Calculated properties

Calculations on In substituting for Mg in tetragonal MgZnSe2 in No. 115 (ordered structure, atoms exchanged with the bulk elements) with rev-vdW-DF2 with HSE06 band edges (remark: not checked against measurements) yield a defect formation energy E^f for a mid-gap Fermi level of 1.50 eV and a q minimizing the formation energy E_f(q) at EF = Eg/2 above the VBM of 1 e.